Computed values

an O dangling bond (backed by two Hf) with added H near the interface of amorphous HfO2 on monolayer WS2, 1.2 Å into the amorphous HfO2 from interface 1 by HSE06+D3(BJ) (remark: one site in one model; a lower structure may be missing; not checked against measurements) → binding energy (positive if bound) relative to interstitial H 5.6 Å into the amorphous HfO2 (Fermi level at the VBM of monolayer WS2) 0.67 eV, binding energy (positive if bound) relative to interstitial H 5.6 Å into the amorphous HfO2 (Fermi level at mid-gap of monolayer WS2) 0.67 eV, binding energy (positive if bound) relative to interstitial H 5.6 Å into the amorphous HfO2 (Fermi level at the CBM of monolayer WS2) 0.67 eV
O vacancy with added H near the amorphous HfO$_{2}$/amorphous In$_{3}$GaZn$_{2}$O$_{8}$ interface, 0.8 Å into the amorphous HfO2 from interface 1 by DFT-HSE06 (remark: one site in one model; the defect moves or rebonds away from this site; a lower structure may be missing; the passivant doesn't stay bonded at the defect; not checked against measurements) → E$_{b}$(H) referenced to H interstitial 5.6 Å inside a-HfO$_{2}$, bound > 0, E$_{F}$ = E$_{V}$ of a-In$_{3}$GaZn$_{2}$O$_{8}$ -0.17 eV, E$_{bind}$ (> 0 if bound) relative to interstitial H 5.6 Å into amorphous HfO$_{2}$, E$_{F}$ at mid-gap (a-In$_{3}$GaZn$_{2}$O$_{8}$) -0.17 eV, E$_{b}$ (positive if bound) vs. interstitial H 5.6 Å into amorphous HfO$_{2}$, E$_{F}$ at the conduction band minimum of amorphous In$_{3}$GaZn$_{2}$O$_{8}$ -0.17 eV
O vacancy with added H near the amorphous HfO$_{2}$/amorphous InGaZnO$_{4}$ interface, 0.0 Å into the amorphous HfO2 from interface 1 by DFT-HSE06 (remark: one site in one model; includes a wider rearrangement of the stack; a lower structure may be missing; the passivant doesn't stay bonded at the defect; its depth differs with its charge; not checked against measurements) → E$_{b}$(H) referenced to H interstitial 5.6 Å inside a-HfO$_{2}$, bound > 0, E$_{F}$ = E$_{V}$ of a-InGaZnO$_{4}$ 0.07 eV, E$_{bind}$ (> 0 if bound) relative to interstitial H 5.6 Å into amorphous HfO$_{2}$, E$_{F}$ at mid-gap (a-InGaZnO$_{4}$) 0.07 eV, E$_{b}$ (positive if bound) vs. interstitial H 5.6 Å into amorphous HfO$_{2}$, E$_{F}$ at the conduction band minimum of amorphous InGaZnO$_{4}$ 0.07 eV